With rev-vdW-DF2, we obtain for CH2(a) → CH(a) + H(a) on the Mo(111) facet (remark: this method missed its lab check) an activation energy from the adsorbed reactant of 0.27 eV. Calculations on the reaction Mo((CH3)3CN)* → Mo* + (CH3)3CN* on Si-terminated hexagonal MoSi2(10-11) with optB88-vdW//rev-vdW-DF2 (remark: the same calculation in rev-vdW-DF2 missed its lab check; the saddle has no imaginary mode on a rigid slab; the barrier may be too low, as DFT didn't follow the whole path) yield an activation energy from the adsorbed reactant of 1.10 eV. Calculations on the surface reaction CH2C_ads → CH2_ads + C_ads over Rh(111) with optB88-vdW//rev-vdW-DF2 (remark: the same calculation in rev-vdW-DF2 missed its lab check) yield an activation energy from the adsorbed reactant of 1.63 eV. Calculations on SiH2F* → SiHF* + H* on the Si-terminated C54-TiSi2(111) surface with rev-vdW-DF2 (remark: this method missed its lab check) yield an activation energy from the adsorbed reactant of 0.20 eV. Calculations on the reaction SiSiSi* → Si2* + Si* on Ru(10-15) with RPBE//rev-vdW-DF2 (remark: an adsorbate's atoms are at most weakly bonded to each other; the barrier may be too low, as DFT didn't follow the whole path) yield an activation energy from the adsorbed reactant of 1.02 eV. Calculations on CH3NCH2* dissociation to CH3NCH* + H* on Si-terminated RhSi(011), a MnP-type structure indexed with b < a < c with optB88-vdW//rev-vdW-DF2 (remark: the same calculation in rev-vdW-DF2 missed its lab check) yield an activation energy from the adsorbed reactant of 0.70 eV and an apparent activation barrier, referenced to the gas-phase reactant of -0.80 eV. With rev-vdW-DF2, we obtain for the loss of one H atom from adsorbed CH3N(C)CHCH2 to the Al/Co-terminated CoAl(110) surface, leaving CH3N(C)CHCH* and H* (remark: this method missed its lab check; the program warned about an electronic state) an activation energy from the adsorbed reactant of 0.55 eV. Calculations on the reaction cyclo[CH(O)CHCHCHCHCH]* → C6H6* + O* on Ir(111) with rev-vdW-DF2 (remark: this method missed its lab check) yield an activation energy from the adsorbed reactant of 1.25 eV. With optB88-vdW//rev-vdW-DF2, we obtain for CH3CH* -> CH3C* + H* on IrSi(011) with Si termination, in the b < a < c setting (remark: the same calculation in rev-vdW-DF2 missed its lab check) an activation energy from the adsorbed reactant of 1.21 eV. With RPBE//rev-vdW-DF2, we obtain for the elementary step CH2NH* + * → CH2* + NH* on W(110) an activation energy from the adsorbed reactant of 0.69 eV and an apparent activation barrier, referenced to the gas-phase reactant of -1.26 eV. With rev-vdW-DF2, we obtain for surface decomposition of AlClI2* to AlI2* + Cl* on the Al termination of Al3Ti(110) (remark: this method missed its lab check) an activation energy from the adsorbed reactant of 0.18 eV and an apparent activation barrier, referenced to the gas-phase reactant of -2.15 eV. With rev-vdW-DF2, we obtain for the reaction Ti(CH3CH(CH3)O)4(NH3)* → Ti(CH3CH(CH3)O)4(NH2)* + H* on N/Ti-terminated TiN(100) (remark: this method missed its lab check; the barrier may be too low, as DFT didn't follow the whole path) an activation energy from the adsorbed reactant of 2.44 eV. Calculations on the TaN(10-11) surface reaction Ta(CH3)(NH2)Cl2* → Ta(CH3)(NH)Cl2* + H* (ε phase, N-terminated slab) with r2SCAN+rVV10//rev-vdW-DF2 (remark: the same calculation in rev-vdW-DF2 missed its lab check) yield an activation energy from the adsorbed reactant of 1.06 eV. With RPBE//rev-vdW-DF2, we obtain for CF3CCHC(CF2)O* → CF2CCHC(CF2)O* + F* on the Al-terminated θ-CuAl2(001) surface (remark: the barrier may be far too high, as the path may not begin at the reactant's lowest pose) an activation energy from the adsorbed reactant of 0.51 eV. With rev-vdW-DF2, we obtain for CH3N(C)CH2C(a) → CH3N(C)CHC(a) + H(a) on the Ni(111) facet (remark: this method missed its lab check) an activation energy from the adsorbed reactant of 0.94 eV. Calculations on the splitting of RuCl(CO)* into RuCl* and CO* on the aluminum-terminated (100) face of RuAl already carrying 5.6 adsorbed iodine atoms per square nanometer (lateral cell area: 1.07 nm²) with rev-vdW-DF2 (remark: this method missed its lab check on clean surfaces' barriers; the barrier may be too high, as the path starts above the reactants' lowest state; the saddle has no imaginary mode on a rigid slab; the surface itself rearranges) yield an activation energy from the adsorbed reactant of 1.73 eV and a ΔΔE_TS (covered − clean, each vs. gas phase) of 0.96 eV.